{"formula": "1st TS of Ga-N scission in GaN wet etching (etchant HCl, water solvent, cluster model GaCl₂(H₂O)-NH₂)", "case": "3 further explicit waters, etchant at 1 mol/L, its parts already together, a path on which the metal first binds the new group; at this point: Ga-Cl forms", "xc": "B3LYP-D4/C-PCM", "internuclear distance of the scissile Ga–N bond to the leaving group [Å]": 1.979, "imag. freq. (abs. value) [cm⁻¹]": 92, "Ga-Cl distance (forming bond) [Å]": 2.836, "entering group–reaction centre–leaving group angle [°]": 80}
{"formula": "a-SiCN:H with 39 at.% H (modeled as Si₃₆N₂₂C₂₈H₅₄)", "case": "reaction Si-C + H2S → Si-SH + H-C of one molecule with one Si-C bond, one typical scissile bond of 1.85 Å, first coordination shell of the attacked Si: 1 H, 1 N, 2 C, of the leaving C: 1 H, 3 Si at 106°, 110° and 116° from the bond", "xc": "rev-vdW-DF2 on r²SCAN+rVV10 geometries", "remark": "barely checked against measurements; the glass is a bond-switching model; probably about 0.2 eV too low, to judge by coupled cluster on molecules", "E_TS (vs. free gas + empty glass) [eV]": 2.82, "E_a (from the molecule's lowest state next to the bond) [eV]": 3.01}
{"formula": "the gas-phase reaction InBr3(SMe2) → InBr3 + Me2S", "xc": "ωB97M-V//PBE0-D3(BJ)", "remark": "this method missed its lab check", "bond dissociation enthalpy at 298 K [kJ/mol]": 103.4, "reaction Gibbs free energy at 298 K and 1 bar [kJ/mol]": 57, "reaction Gibbs free energy at 500 K and 1 bar [kJ/mol]": 24, "reaction Gibbs free energy at 700 K and 1 bar [kJ/mol]": -9}
{"formula": "monoclinic HfO₂", "sg": "P2₁/c", "case": "hafnium-site molybdenum, spin magnetic moments of 0 and 1 μB in charge states +2 and +1, respectively", "xc": "HISS", "remark": "this method missed its lab check", "(2+/+) defect level above the top of the valence band [eV]": 2.13, "(2+/+) defect level below the bottom of the conduction band [eV]": 4.45}